{"formula": "CaRhGe", "sg": "P4/nmm, tetragonal", "xc": "r2SCAN", "Ge-site V_zz [×10²¹ V/m²]": -2.19, "EFG asymmetry (Ge)": 0.00, "magnitude of e²qQ/h at the Ge site [MHz]": 10.4, "maximum germanium nuclear quadrupole resonance (NQR) frequency [MHz]": 1.73}
{"formula": "NbPdPt", "sg": "Imm2, orthorhombic", "xc": "r2SCAN", "Nb-site V_zz [×10²¹ V/m²]": 3.57, "EFG asymmetry (Nb)": 0.94, "magnitude of e²qQ/h at the Nb site [MHz]": 27.6, "maximum niobium nuclear quadrupole resonance (NQR) frequency [MHz]": 4.26, "Pd-site V_zz [×10²¹ V/m²]": 4.02, "EFG asymmetry (Pd)": 0.39}
{"formula": "NdAlGe2O7", "sg": "P21/c, monoclinic", "xc": "r2SCAN", "Al-site V_zz [×10²¹ V/m²]": -1.63, "EFG asymmetry (Al)": 0.54, "magnitude of e²qQ/h at the Al site [MHz]": 5.77, "maximum aluminum nuclear quadrupole resonance (NQR) frequency [MHz]": 1.65}
{"formula": "LiPbMgCl5", "sg": "C2/c, monoclinic", "xc": "r2SCAN+rVV10", "Li-site V_zz [×10²¹ V/m²]": 0.038, "EFG asymmetry (Li)": 0.50, "magnitude of e²qQ/h at the Li site [MHz]": 0.037, "maximum lithium nuclear quadrupole resonance (NQR) frequency [MHz]": 0.019, "Pb-site V_zz [×10²¹ V/m²]": 29.2, "EFG asymmetry (Pb)": 0.31}
{"formula": "V2Rh3Zn", "sg": "P4/mmm", "xc": "r2SCAN", "V-site V_zz [×10²¹ V/m²]": 1.22, "EFG asymmetry (V)": 0.00, "magnitude of e²qQ/h at the V site [MHz]": 1.54, "maximum vanadium nuclear quadrupole resonance (NQR) frequency [MHz]": 0.330, "Zn-site V_zz [×10²¹ V/m²]": -0.37, "EFG asymmetry (Zn)": 0.00}
{"formula": "Y2ScZn6", "sg": "P6/mmm, hexagonal", "xc": "r2SCAN", "Y-site V_zz [×10²¹ V/m²]": -2.99, "EFG asymmetry (Y)": 0.00, "Sc-site V_zz [×10²¹ V/m²]": -1.61, "EFG asymmetry (Sc)": 0.00, "magnitude of e²qQ/h at the Sc site [MHz]": 8.59, "maximum scandium nuclear quadrupole resonance (NQR) frequency [MHz]": 1.84}
{"formula": "Rh2Pt9Zn", "sg": "P4/mmm, tetragonal", "xc": "r2SCAN", "Rh-site V_zz [×10²¹ V/m²]": 0.73, "EFG asymmetry (Rh)": 0.00, "Zn-site V_zz [×10²¹ V/m²]": -0.30, "EFG asymmetry (Zn)": 0.00, "magnitude of e²qQ/h at the Zn site [MHz]": 0.898, "maximum zinc nuclear quadrupole resonance (NQR) frequency [MHz]": 0.269}
{"formula": "Na5PS4Cl2", "sg": "Amm2, orthorhombic", "xc": "r2SCAN", "P-site V_zz [×10²¹ V/m²]": 0.47, "EFG asymmetry (P)": 0.44, "Cl-site V_zz [×10²¹ V/m²]": -1.79, "EFG asymmetry (Cl)": 0.95, "magnitude of e²qQ/h at the Cl site [MHz]": 3.54, "maximum chlorine nuclear quadrupole resonance (NQR) frequency [MHz]": 2.02}
{"formula": "ScMoAl2", "sg": "Immm, orthorhombic", "xc": "r2SCAN", "Sc-site V_zz [×10²¹ V/m²]": 5.55, "EFG asymmetry (Sc)": 0.02, "magnitude of e²qQ/h at the Sc site [MHz]": 29.5, "maximum scandium nuclear quadrupole resonance (NQR) frequency [MHz]": 6.32, "Mo-site V_zz [×10²¹ V/m²]": 2.66, "EFG asymmetry (Mo)": 0.06}
{"formula": "ZrCu3", "sg": "Pmmn, orthorhombic", "xc": "r2SCAN", "Zr-site V_zz [×10²¹ V/m²]": 5.26, "EFG asymmetry (Zr)": 0.43, "magnitude of e²qQ/h at the Zr site [MHz]": 22.4, "maximum zirconium nuclear quadrupole resonance (NQR) frequency [MHz]": 6.49}
{"formula": "YZrGa", "sg": "I4/mmm, tetragonal", "xc": "r2SCAN", "Ga-site V_zz [×10²¹ V/m²]": -3.02, "EFG asymmetry (Ga)": 0.00, "magnitude of e²qQ/h at the Ga site [MHz]": 12.5, "maximum gallium nuclear quadrupole resonance (NQR) frequency [MHz]": 6.25}
{"formula": "NdRhSi2", "sg": "Cmcm, orthorhombic", "xc": "r2SCAN", "Rh-site V_zz [×10²¹ V/m²]": 1.23, "EFG asymmetry (Rh)": 0.24}
{"formula": "BaAg2Cl6", "sg": "Immm, orthorhombic", "xc": "r2SCAN+rVV10", "Ag-site V_zz [×10²¹ V/m²]": -5.03, "EFG asymmetry (Ag)": 0.86, "Ba-site V_zz [×10²¹ V/m²]": -4.37, "EFG asymmetry (Ba)": 0.28, "magnitude of e²qQ/h at the Ba site [MHz]": 24.9, "maximum barium nuclear quadrupole resonance (NQR) frequency [MHz]": 12.6}
{"formula": "Bi3In5S12", "sg": "Ia-3d", "xc": "r2SCAN+rVV10", "Bi-site V_zz [×10²¹ V/m²]": -11.5, "EFG asymmetry (Bi)": 0.16, "magnitude of e²qQ/h at the Bi site [MHz]": 117, "maximum bismuth nuclear quadrupole resonance (NQR) frequency [MHz]": 19.5, "S-site V_zz [×10²¹ V/m²]": 4.74, "EFG asymmetry (S)": 0.36}
{"formula": "AgAu5Zn4", "sg": "P4/mmm, tetragonal", "xc": "r2SCAN", "Ag-site V_zz [×10²¹ V/m²]": -0.90, "EFG asymmetry (Ag)": 0.00}
{"formula": "Cu2NiMn3(PO4)6", "sg": "P1, triclinic", "xc": "r2SCAN+U", "Ni-site V_zz [×10²¹ V/m²]": -1.47, "EFG asymmetry (Ni)": 0.86, "magnitude of e²qQ/h at the Ni site [MHz]": 5.77, "maximum nickel nuclear quadrupole resonance (NQR) frequency [MHz]": 3.22}